DFT results

Ca2CrAs3 in P-1, No. 2 was studied in r²SCAN, where its bulk modulus equals 45 GPa.
ZnAl4As4S in R3m, No. 160 was studied in r²SCAN, where its mean electron mass equals 0.34 m_e.